Computed values

According to r2SCAN meta-GGA, SnVO2 (R-3m) has an E_form of -1.88 eV/atom. At the HSE06 hybrid DFT level, CaGe3S4 (Pm) (-1.2% biaxial strain in the (010) plane) shows a computed energy band gap of 1.02 eV. At the DFT-LDA level, Co2MnLu2 (Immm) shows a magnetic moment per atom of 0.43 μB per atom. According to PET-MAD-S 1.6 (machine-learned potential), CdHg2Te3 (I-4m2) has a directionally averaged lattice thermal conductivity κ_L at 300 K of 1.075 W/(m·K), an in-plane (⊥ c) lattice thermal conductivity at 300 K of 1.121 W/(m·K), a lattice thermal conductivity parallel to c (300 K) of 0.982 W/(m·K) and an isotropic average of the lattice thermal conductivity tensor at 300 K in the absence of isotopic disorder of 1.078 W/(m·K). According to HSE06 hybrid DFT, CuAg2Pt3 (P-3m1) has a stiffness matrix element C33 of 273.5 GPa, a stiffness matrix element C44 of 38.26 GPa, a ν (Hill average) of 0.344, a polycrystalline longitudinal elastic wave velocity v_l of 4.120 km/s, a shear sound speed (polycrystalline) of 2.010 km/s and a θ_D^el of 271.1 K. At the DFT (PBEsol) level, Ni2LuMgP2 (P-3m1) (remark: without LO-TO splitting) shows a top zone-centre optical mode of 390 cm-1. According to DFT-LDA, ordered Mg0.4Cd0.4Zn0.2Se (I-4m2) has an orientationally averaged effective hole mass (harmonic average) of 0.283 m_e. According to rVV10, Al5Sb3As2 (Cm) has a computed direct gap E_g,dir of 1.181 eV. At the HSE06+D3 level, Sc2InGaS6 (Pm) shows an ω_max(Γ) of the simulation cell of 399.7 cm-1 and a ΔE_mix vs. P21/m ScInS3 and P21/m ScGaS3 of 7.842 meV per atom. According to BEEF-vdW, AuYSSe (Cmm2) (remark: without LO-TO splitting) has a top zone-centre optical mode of 279 cm-1. According to DFT (PBEsol), WC-type ZrS has a density of states within about 0.2 eV of the Fermi energy of 0.126 states/eV per atom. At the PET-MAD-S 1.6 (machine-learned potential) level, LuPdCuSn (F-43m) (on the lattice of ScPdCuSn) shows a lowest Γ-point phonon frequency excluding acoustic modes (imaginary reported as negative) of 112.2 cm-1.